Q: What does DFT (r2SCAN) give for Au₅Pd₄Hf [P1̄]?
A: The Drude plasma frequency is 4.26 eV, the r.m.s. Fermi speed is 5.77 ×10⁵ m/s, the electrical resistivity times electron MFP is 16.5 ×10⁻¹⁶ Ω m², the lowest Drude plasma frequency is 3.60 eV, the highest plasma frequency ωp in any direction is 5.17 eV and the product of bulk resistivity and mean free path (ρ0λ) along the optimal axis is 11.4 ×10⁻¹⁶ Ω m².

Task: estimate the DFT (r2SCAN) result for MnAsSe [P2₁/c].
Answer: Drude plasma frequency 2.36 eV, r.m.s. Fermi speed 4.35 ×10⁵ m/s, electrical resistivity times electron MFP 42.8 ×10⁻¹⁶ Ω m², lowest Drude plasma frequency 2.02 eV, highest plasma frequency ωp in any direction 2.73 eV and product of bulk resistivity and mean free path (ρ0λ) along the optimal axis 35.9 ×10⁻¹⁶ Ω m²

Q: What does DFT (r2SCAN) give for Hg₂HF₆ [C2/m]?
A: The Drude plasma frequency is 2.38 eV, the r.m.s. Fermi speed is 3.59 ×10⁵ m/s, the electrical resistivity times electron MFP is 36.2 ×10⁻¹⁶ Ω m², the lowest Drude plasma frequency is 0.23 eV, the highest plasma frequency ωp in any direction is 3.80 eV and the product of bulk resistivity and mean free path (ρ0λ) along the optimal axis is 15.4 ×10⁻¹⁶ Ω m².

Q: What does DFT (r2SCAN) give for In₄Ag₃PdBa₂ [P4̄m2]?
A: The Drude plasma frequency is 4.49 eV, the r.m.s. Fermi speed is 5.88 ×10⁵ m/s, the electrical resistivity times electron MFP is 15.5 ×10⁻¹⁶ Ω m², the lowest Drude plasma frequency is 3.58 eV, the highest plasma frequency ωp in any direction is 4.88 eV and the product of bulk resistivity and mean free path (ρ0λ) along the optimal axis is 13.0 ×10⁻¹⁶ Ω m².

Q: What does DFT (r2SCAN) give for In₂RuSc₂ [I4/mmm]?
A: The Drude plasma frequency is 4.05 eV, the r.m.s. Fermi speed is 5.42 ×10⁵ m/s, the electrical resistivity times electron MFP is 19.7 ×10⁻¹⁶ Ω m², the lowest Drude plasma frequency is 3.85 eV, the highest plasma frequency ωp in any direction is 4.14 eV and the product of bulk resistivity and mean free path (ρ0λ) along the optimal axis is 18.3 ×10⁻¹⁶ Ω m².

Task: estimate the DFT (r2SCAN) result for Zn₃Pt₂Sc [P6/mmm].
Answer: Drude plasma frequency 6.21 eV, r.m.s. Fermi speed 6.74 ×10⁵ m/s, electrical resistivity times electron MFP 9.64 ×10⁻¹⁶ Ω m², lowest Drude plasma frequency 5.08 eV, highest plasma frequency ωp in any direction 8.02 eV and product of bulk resistivity and mean free path (ρ0λ) along the optimal axis 6.61 ×10⁻¹⁶ Ω m²

Task: estimate the DFT (r2SCAN) result for Pt₄RhFe₃ [Pmma].
Answer: Drude plasma frequency 3.78 eV, r.m.s. Fermi speed 3.58 ×10⁵ m/s, electrical resistivity times electron MFP 14.7 ×10⁻¹⁶ Ω m², lowest Drude plasma frequency 3.06 eV, highest plasma frequency ωp in any direction 4.41 eV and product of bulk resistivity and mean free path (ρ0λ) along the optimal axis 11.7 ×10⁻¹⁶ Ω m²

Q: What does DFT (r2SCAN) give for AlHfRh₂ [Fm3̄m]?
A: The Drude plasma frequency is 4.65 eV, the r.m.s. Fermi speed is 4.25 ×10⁵ m/s, the electrical resistivity times electron MFP is 10.7 ×10⁻¹⁶ Ω m² and the transport spin polarisation is 15 %.

Task: estimate the DFT (r2SCAN) result for SnGa₂In [P4/mmm].
Answer: Drude plasma frequency 10.40 eV, r.m.s. Fermi speed 14.8 ×10⁵ m/s, electrical resistivity times electron MFP 7.10 ×10⁻¹⁶ Ω m², lowest Drude plasma frequency 10.37 eV, highest plasma frequency ωp in any direction 10.44 eV and product of bulk resistivity and mean free path (ρ0λ) along the optimal axis 7.09 ×10⁻¹⁶ Ω m²

Task: estimate the r²SCAN+rVV10 result for NiTeSe₄ [C2/m].
Answer: Drude plasma frequency 2.39 eV, r.m.s. Fermi speed 3.36 ×10⁵ m/s, electrical resistivity times electron MFP 31.0 ×10⁻¹⁶ Ω m², lowest Drude plasma frequency 1.94 eV, highest plasma frequency ωp in any direction 2.82 eV and product of bulk resistivity and mean free path (ρ0λ) along the optimal axis 22.7 ×10⁻¹⁶ Ω m²

Task: estimate the DFT (r2SCAN) result for Al₃CuPt₄Ca₂ [P4̄m2].
Answer: Drude plasma frequency 4.18 eV, r.m.s. Fermi speed 5.88 ×10⁵ m/s, electrical resistivity times electron MFP 17.3 ×10⁻¹⁶ Ω m², lowest Drude plasma frequency 3.96 eV, highest plasma frequency ωp in any direction 4.29 eV and product of bulk resistivity and mean free path (ρ0λ) along the optimal axis 15.9 ×10⁻¹⁶ Ω m²

Q: What does DFT (r2SCAN) give for Rh₅PdTe₈ [F4̄3m]?
A: The Drude plasma frequency is 2.29 eV, the r.m.s. Fermi speed is 2.86 ×10⁵ m/s and the electrical resistivity times electron MFP is 31.4 ×10⁻¹⁶ Ω m².

Task: estimate the DFT (r2SCAN) result for Hf₁₁N₁₂ [P1̄].
Answer: Drude plasma frequency 4.91 eV, r.m.s. Fermi speed 6.97 ×10⁵ m/s, electrical resistivity times electron MFP 15.3 ×10⁻¹⁶ Ω m², lowest Drude plasma frequency 3.83 eV, highest plasma frequency ωp in any direction 5.49 eV and product of bulk resistivity and mean free path (ρ0λ) along the optimal axis 12.6 ×10⁻¹⁶ Ω m²

Q: What does DFT (r2SCAN) give for Pd₇LaP₂ [I4/mmm]?
A: The Drude plasma frequency is 3.75 eV, the r.m.s. Fermi speed is 4.43 ×10⁵ m/s, the electrical resistivity times electron MFP is 17.2 ×10⁻¹⁶ Ω m², the lowest Drude plasma frequency is 3.08 eV, the highest plasma frequency ωp in any direction is 4.04 eV and the product of bulk resistivity and mean free path (ρ0λ) along the optimal axis is 14.2 ×10⁻¹⁶ Ω m².

Q: What does DFT (r2SCAN) give for InPdSc₂ [P4/mmm]?
A: The Drude plasma frequency is 4.42 eV, the r.m.s. Fermi speed is 5.09 ×10⁵ m/s, the electrical resistivity times electron MFP is 13.4 ×10⁻¹⁶ Ω m², the lowest Drude plasma frequency is 4.31 eV, the highest plasma frequency ωp in any direction is 4.65 eV and the product of bulk resistivity and mean free path (ρ0λ) along the optimal axis is 12.0 ×10⁻¹⁶ Ω m².

Q: What does r²SCAN+rVV10 give for Sn₂LaSe₄ [Cmcm]?
A: The Drude plasma frequency is 2.40 eV, the r.m.s. Fermi speed is 3.52 ×10⁵ m/s, the electrical resistivity times electron MFP is 33.5 ×10⁻¹⁶ Ω m², the lowest Drude plasma frequency is 2.15 eV, the highest plasma frequency ωp in any direction is 2.62 eV and the product of bulk resistivity and mean free path (ρ0λ) along the optimal axis is 30.3 ×10⁻¹⁶ Ω m².

Task: estimate the DFT (r2SCAN) result for Ir₂Mg₃La₄ [P2/m].
Answer: Drude plasma frequency 2.74 eV, r.m.s. Fermi speed 3.56 ×10⁵ m/s, electrical resistivity times electron MFP 24.3 ×10⁻¹⁶ Ω m², lowest Drude plasma frequency 2.04 eV, highest plasma frequency ωp in any direction 3.25 eV and product of bulk resistivity and mean free path (ρ0λ) along the optimal axis 17.1 ×10⁻¹⁶ Ω m²

Task: estimate the DFT (r2SCAN) result for Rh₃RuSc₄ [Pmmm].
Answer: Drude plasma frequency 4.75 eV, r.m.s. Fermi speed 6.72 ×10⁵ m/s, electrical resistivity times electron MFP 16.1 ×10⁻¹⁶ Ω m², lowest Drude plasma frequency 4.63 eV, highest plasma frequency ωp in any direction 4.87 eV and product of bulk resistivity and mean free path (ρ0λ) along the optimal axis 15.5 ×10⁻¹⁶ Ω m²

Q: What does DFT (r2SCAN) give for Sr2Pt4SnGe3 [P-4m2]?
A: The Drude plasma frequency is 4.71 eV, the r.m.s. Fermi speed is 6.44 ×10⁵ m/s, the electrical resistivity times electron MFP is 14.6 ×10⁻¹⁶ Ω m², the lowest Drude plasma frequency is 2.77 eV, the highest plasma frequency ωp in any direction is 5.43 eV and the product of bulk resistivity and mean free path (ρ0λ) along the optimal axis is 10.8 ×10⁻¹⁶ Ω m².

Q: What does DFT (r2SCAN) give for Co₂Mg₂Si [P4/mbm]?
A: The Drude plasma frequency is 1.82 eV, the r.m.s. Fermi speed is 1.62 ×10⁵ m/s, the electrical resistivity times electron MFP is 27.8 ×10⁻¹⁶ Ω m², the lowest Drude plasma frequency is 1.43 eV, the highest plasma frequency ωp in any direction is 1.98 eV and the product of bulk resistivity and mean free path (ρ0λ) along the optimal axis is 23.2 ×10⁻¹⁶ Ω m².

Task: estimate the r²SCAN+rVV10 result for GaHg₂Cl [P2₁/m].
Answer: Drude plasma frequency 3.37 eV, r.m.s. Fermi speed 10.0 ×10⁵ m/s, electrical resistivity times electron MFP 45.3 ×10⁻¹⁶ Ω m², lowest Drude plasma frequency 0.89 eV, highest plasma frequency ωp in any direction 4.36 eV and product of bulk resistivity and mean free path (ρ0λ) along the optimal axis 28.7 ×10⁻¹⁶ Ω m²

Q: What does DFT (r2SCAN) give for Ga₆Fe₆Dy [Immm]?
A: The Drude plasma frequency is 3.08 eV, the r.m.s. Fermi speed is 3.66 ×10⁵ m/s, the electrical resistivity times electron MFP is 22.7 ×10⁻¹⁶ Ω m², the lowest Drude plasma frequency is 2.53 eV, the highest plasma frequency ωp in any direction is 3.87 eV and the product of bulk resistivity and mean free path (ρ0λ) along the optimal axis is 17.1 ×10⁻¹⁶ Ω m².

Task: estimate the DFT (r2SCAN) result for In₂IrRh [Fm3̄m].
Answer: Drude plasma frequency 4.98 eV, r.m.s. Fermi speed 5.12 ×10⁵ m/s and electrical resistivity times electron MFP 14.1 ×10⁻¹⁶ Ω m²

Q: What does DFT (r2SCAN) give for PdCrZr₂ [P4/mmm]?
A: The Drude plasma frequency is 4.67 eV, the r.m.s. Fermi speed is 4.67 ×10⁵ m/s, the electrical resistivity times electron MFP is 11.1 ×10⁻¹⁶ Ω m², the lowest Drude plasma frequency is 4.61 eV, the highest plasma frequency ωp in any direction is 4.78 eV and the product of bulk resistivity and mean free path (ρ0λ) along the optimal axis is 11.0 ×10⁻¹⁶ Ω m².

Q: What does DFT (r2SCAN) give for Al₂AuMg₈ [Immm]?
A: The Drude plasma frequency is 5.17 eV, the r.m.s. Fermi speed is 7.82 ×10⁵ m/s, the electrical resistivity times electron MFP is 15.5 ×10⁻¹⁶ Ω m², the lowest Drude plasma frequency is 4.86 eV, the highest plasma frequency ωp in any direction is 5.36 eV and the product of bulk resistivity and mean free path (ρ0λ) along the optimal axis is 15.0 ×10⁻¹⁶ Ω m².

Task: estimate the DFT (r2SCAN) result for Cu₂PdTi [Pmmn].
Answer: Drude plasma frequency 3.71 eV, r.m.s. Fermi speed 3.45 ×10⁵ m/s, electrical resistivity times electron MFP 13.9 ×10⁻¹⁶ Ω m², lowest Drude plasma frequency 2.98 eV, highest plasma frequency ωp in any direction 4.78 eV and product of bulk resistivity and mean free path (ρ0λ) along the optimal axis 8.90 ×10⁻¹⁶ Ω m²

Q: What does DFT (r2SCAN) give for TiNiSi-type AlPdY?
A: The Drude plasma frequency is 3.48 eV, the r.m.s. Fermi speed is 4.52 ×10⁵ m/s, the electrical resistivity times electron MFP is 19.8 ×10⁻¹⁶ Ω m², the lowest Drude plasma frequency is 2.77 eV, the highest plasma frequency ωp in any direction is 3.93 eV and the product of bulk resistivity and mean free path (ρ0λ) along the optimal axis is 16.7 ×10⁻¹⁶ Ω m².

Q: What does DFT (r2SCAN) give for HfZr3Ag2 [P4mm]?
A: The Drude plasma frequency is 3.54 eV, the r.m.s. Fermi speed is 4.66 ×10⁵ m/s, the electrical resistivity times electron MFP is 19.6 ×10⁻¹⁶ Ω m², the lowest Drude plasma frequency is 3.51 eV, the highest plasma frequency ωp in any direction is 3.60 eV and the product of bulk resistivity and mean free path (ρ0λ) along the optimal axis is 19.4 ×10⁻¹⁶ Ω m².

Q: What does DFT (r2SCAN) give for Cu₂PtMgSc₄ [R3̄m]?
A: The Drude plasma frequency is 3.23 eV, the r.m.s. Fermi speed is 3.36 ×10⁵ m/s, the electrical resistivity times electron MFP is 16.9 ×10⁻¹⁶ Ω m², the lowest Drude plasma frequency is 2.88 eV, the highest plasma frequency ωp in any direction is 3.40 eV and the product of bulk resistivity and mean free path (ρ0λ) along the optimal axis is 15.5 ×10⁻¹⁶ Ω m².

Task: estimate the r²SCAN+rVV10 result for PdBa₂Se [Cmcm].
Answer: Drude plasma frequency 0.95 eV, r.m.s. Fermi speed 3.79 ×10⁵ m/s, electrical resistivity times electron MFP 232 ×10⁻¹⁶ Ω m², lowest Drude plasma frequency 0.34 eV, highest plasma frequency ωp in any direction 1.40 eV and product of bulk resistivity and mean free path (ρ0λ) along the optimal axis 129 ×10⁻¹⁶ Ω m²

Task: estimate the DFT (r2SCAN) result for SnIn₅SrBa₄ [P6̄m2].
Answer: Drude plasma frequency 1.94 eV, r.m.s. Fermi speed 4.15 ×10⁵ m/s, electrical resistivity times electron MFP 57.3 ×10⁻¹⁶ Ω m², lowest Drude plasma frequency 1.60 eV, highest plasma frequency ωp in any direction 2.10 eV and product of bulk resistivity and mean free path (ρ0λ) along the optimal axis 50.0 ×10⁻¹⁶ Ω m²

Task: estimate the DFT (r2SCAN) result for Pd₂Sr₄Ba [Ima2].
Answer: Drude plasma frequency 1.80 eV, r.m.s. Fermi speed 2.86 ×10⁵ m/s, electrical resistivity times electron MFP 46.7 ×10⁻¹⁶ Ω m², lowest Drude plasma frequency 1.32 eV, highest plasma frequency ωp in any direction 2.46 eV and product of bulk resistivity and mean free path (ρ0λ) along the optimal axis 28.1 ×10⁻¹⁶ Ω m²